{"compound": "PhMe adsorbed on Mo(110)", "method": "detailed balance with unit sticking on rev-vdW-DF2", "remark": "this method missed its lab check on binding energies", "log10 of the desorption rate constant in s⁻¹ (200 °C)": -9.1, "log10 of the desorption rate constant in s⁻¹ (300 °C)": -4.3, "log10 of the desorption rate constant in s⁻¹ (400 °C)": -0.9}
{"compound": "AlH2(1,1,1,5,5,5-hexafluoro-2,4-pentanedionate) on the Ru(0001) surface", "system": "hfac: hexafluoroacetylacetonate", "method": "detailed balance with unit sticking on RPBE//rev-vdW-DF2", "remark": "the same calculation in rev-vdW-DF2 missed its lab check on binding energies; some starts fell apart, so it may be short-lived", "log10 of the desorption rate constant in s⁻¹ (200 °C)": 5.3, "log10 of the desorption rate constant in s⁻¹ (300 °C)": 7.7, "log10 of the desorption rate constant in s⁻¹ (400 °C)": 9.4}
{"compound": "F adatom on Al/Ir-terminated IrAl(110)", "method": "detailed balance with unit sticking on RPBE//rev-vdW-DF2", "remark": "the same calculation in rev-vdW-DF2 missed its lab check on binding energies", "log10 of the desorption rate constant in s⁻¹ (200 °C)": -29.1, "log10 of the desorption rate constant in s⁻¹ (300 °C)": -21.6, "log10 of the desorption rate constant in s⁻¹ (400 °C)": -16.3}
{"compound": "CH3CCC(CH3)O/CoSi2(110) with mixed Co/Si termination", "method": "detailed balance with unit sticking on optB88-vdW//rev-vdW-DF2", "remark": "the same calculation in rev-vdW-DF2 missed its lab check on binding energies", "log10 of the desorption rate constant in s⁻¹ (200 °C)": -12.3, "log10 of the desorption rate constant in s⁻¹ (300 °C)": -6.6, "log10 of the desorption rate constant in s⁻¹ (400 °C)": -2.7}
{"compound": "RhF3(ads) on Rh(111)", "method": "detailed balance with unit sticking on RPBE//rev-vdW-DF2", "remark": "the same calculation in rev-vdW-DF2 missed its lab check on binding energies; some starts fell apart, so it may be short-lived", "log10 of the desorption rate constant in s⁻¹ (200 °C)": -8.1, "log10 of the desorption rate constant in s⁻¹ (300 °C)": -3.6, "log10 of the desorption rate constant in s⁻¹ (400 °C)": -0.5}
{"compound": "atomic Br adsorbed on Si-terminated NbSi2(10-12)", "method": "detailed balance with unit sticking on r²SCAN+rVV10//rev-vdW-DF2", "remark": "the same calculation in rev-vdW-DF2 missed its lab check on binding energies", "log10 of the desorption rate constant in s⁻¹ (200 °C)": -21.2, "log10 of the desorption rate constant in s⁻¹ (300 °C)": -15.1, "log10 of the desorption rate constant in s⁻¹ (400 °C)": -10.7}
{"compound": "CH3C(CH2)CH3 adsorbed on Si-terminated tetragonal WSi2(112)", "method": "detailed balance with unit sticking on r²SCAN+rVV10//rev-vdW-DF2", "remark": "the same calculation in rev-vdW-DF2 missed its lab check on binding energies", "log10 of the desorption rate constant in s⁻¹ (200 °C)": 3.5, "log10 of the desorption rate constant in s⁻¹ (300 °C)": 6.0, "log10 of the desorption rate constant in s⁻¹ (400 °C)": 7.7}
{"compound": "SiBr2I2 adsorbed on the silicon-terminated (021) face of the C49 polymorph of TiSi2 (a axis shortest, b axis longest)", "method": "detailed balance with unit sticking on optB88-vdW//rev-vdW-DF2", "remark": "the same calculation in rev-vdW-DF2 missed its lab check on binding energies; some starts fell apart, so it may be short-lived", "log10 of the desorption rate constant in s⁻¹ (200 °C)": 10.9, "log10 of the desorption rate constant in s⁻¹ (300 °C)": 12.0, "log10 of the desorption rate constant in s⁻¹ (400 °C)": 12.7}
{"compound": "CH2NH* on Si-terminated HfSi(210) (cell axes b < c < a)", "method": "detailed balance with unit sticking on RPBE//rev-vdW-DF2", "remark": "the same calculation in rev-vdW-DF2 missed its lab check on binding energies", "log10 of the desorption rate constant in s⁻¹ (200 °C)": 7.5, "log10 of the desorption rate constant in s⁻¹ (300 °C)": 9.2, "log10 of the desorption rate constant in s⁻¹ (400 °C)": 10.5}
{"compound": "Al(N(CH3)2)3 adsorbed on Al/Rh-terminated RhAl(110)", "method": "detailed balance with unit sticking on rev-vdW-DF2", "remark": "this method missed its lab check on binding energies", "log10 of the desorption rate constant in s⁻¹ (200 °C)": -9.1, "log10 of the desorption rate constant in s⁻¹ (300 °C)": -4.2, "log10 of the desorption rate constant in s⁻¹ (400 °C)": -0.8}
{"compound": "SiFI3/CoSi(100) with mixed Co/Si termination", "method": "detailed balance with unit sticking on rev-vdW-DF2", "remark": "this method missed its lab check on binding energies", "log10 of the desorption rate constant in s⁻¹ (200 °C)": -12.3, "log10 of the desorption rate constant in s⁻¹ (300 °C)": -7.2, "log10 of the desorption rate constant in s⁻¹ (400 °C)": -3.7}
{"compound": "Al(CH3)I2/θ-CuAl2(001) (Al-terminated)", "method": "detailed balance with unit sticking on RPBE//rev-vdW-DF2", "remark": "the same calculation in rev-vdW-DF2 missed its lab check on binding energies", "log10 of the desorption rate constant in s⁻¹ (200 °C)": 6.3, "log10 of the desorption rate constant in s⁻¹ (300 °C)": 8.2, "log10 of the desorption rate constant in s⁻¹ (400 °C)": 9.5}
{"compound": "SiCl3F/δ-Ni2Si(100) (Ni-terminated, axes b < a < c)", "method": "detailed balance with unit sticking on r²SCAN+rVV10//rev-vdW-DF2", "remark": "the same calculation in rev-vdW-DF2 missed its lab check on binding energies", "log10 of the desorption rate constant in s⁻¹ (200 °C)": 5.8, "log10 of the desorption rate constant in s⁻¹ (300 °C)": 7.6, "log10 of the desorption rate constant in s⁻¹ (400 °C)": 8.9}
{"compound": "SiHCl3 on Si-terminated hexagonal MoSi2(10-11)", "method": "detailed balance with unit sticking on optB88-vdW//rev-vdW-DF2", "remark": "the same calculation in rev-vdW-DF2 missed its lab check on binding energies", "log10 of the desorption rate constant in s⁻¹ (200 °C)": 11.0, "log10 of the desorption rate constant in s⁻¹ (300 °C)": 11.7, "log10 of the desorption rate constant in s⁻¹ (400 °C)": 12.2}
{"compound": "Ir(Me-amd)(CO)2 adsorbed on Si-terminated IrSi(011) (axes b < a < c)", "system": "Me-amd: N,N'-dimethylacetamidinate", "method": "detailed balance with unit sticking on optB88-vdW//rev-vdW-DF2", "remark": "the same calculation in rev-vdW-DF2 missed its lab check on binding energies", "log10 of the desorption rate constant in s⁻¹ (200 °C)": -14.6, "log10 of the desorption rate constant in s⁻¹ (300 °C)": -8.4, "log10 of the desorption rate constant in s⁻¹ (400 °C)": -4.0}
{"compound": "CH3CH2I adsorbed on W(110)", "method": "detailed balance with unit sticking on r²SCAN+rVV10//rev-vdW-DF2", "remark": "the same calculation in rev-vdW-DF2 missed its lab check on binding energies", "log10 of the desorption rate constant in s⁻¹ (200 °C)": 0.1, "log10 of the desorption rate constant in s⁻¹ (300 °C)": 2.8, "log10 of the desorption rate constant in s⁻¹ (400 °C)": 4.7}